DFT results

At the r²SCAN+rVV10 level, a hexagonal Re (0001)/delafossite PtCoO₂ (0001) stack shows an ideal work of separation of 7.64 J m⁻², a minimum atom–atom distance between film and substrate of 2.70 angstrom and a contact potential difference Φ(Re) − Φ(PtCoO₂) of -0.338 eV.
At the r²SCAN+rVV10 with HSE06 band edges level, a cubic RhSi (100)/cubic NaBr (100) stack (remark: this method failed a lab check: a barrier's change between two metals on one substrate) shows an n-type SBH of 2.13 eV and a p-type SBH of 3.21 eV.
At the r²SCAN+rVV10 with HSE06 band edges level, the tetragonal ZnF₂ (110)/monoclinic Lu₂SiO₅ (101̄) interface shows a VBO (ZnF₂ relative to Lu₂SiO₅) of -1.29 eV and a CBO (ZnF₂ relative to Lu₂SiO₅) of -1.65 eV.
At the r²SCAN+rVV10 with HSE06 band edges level, the trigonal SiO₂ (011̄1)/tetragonal AgTaF₆ (102) interface shows a VBO (SiO₂ relative to AgTaF₆) of -1.78 eV and a CBO (SiO₂ relative to AgTaF₆) of 0.882 eV.
According to r2SCAN, MnFeN₂ (P3̄m1) has a bulk modulus B_0 of 200 GPa.
At the r²SCAN+rVV10 level, a monoclinic Pt₆Si₅ (001)/trigonal MgCl₂ (0001) stack (remark: this method failed a lab check: work of separation) shows an ideal work of separation of 0.302 J m⁻².
At the r²SCAN+rVV10 level, P4/mmm FePt(001) on Pm-3m BaZrO3(100) shows a minimum atom–atom distance between film and substrate of 1.95 angstrom and an interfacial dipole of 1.83 eV.
According to r²SCAN with HSE06 band edges, the Si (110)–GdSi₂ interface (remark: 4f levels left out) has an n-type SBH of 0.764 eV and a p-type SBH of 0.355 eV. In the lab, GdSi2 on Si shows a Schottky barrier for electrons of 0.37 eV (n-type Si, not corrected for image force, I-V) and a Schottky barrier for holes of 0.71 eV (p-type Si, polycrystalline hexagonal silicide).
At the r2SCAN level, FeNi₃Si₈ (Pm3̄m) shows a heat of formation of -0.36 eV atom⁻¹.
At the r²SCAN with HSE06 band edges level, C49-TiSi2 on Si(111) shows an n-type SBH of 0.467 eV and a p-type SBH of 0.652 eV.
At the r²SCAN+rVV10 level, the NiTe₂–MoSi₂N₄ monolayer interface shows an ideal work of separation (unrelaxed) of 0.286 J m⁻², a monolayer–substrate separation of 3.56 angstrom, a WF of the contact of 4.67 eV and a change in vacuum level upon adsorption of the 2D material of -0.219 eV.
According to r2SCAN, Ta2Nb10SnC4P7 (P-6m2) has an average volume per atom of 14.7 A^3/atom.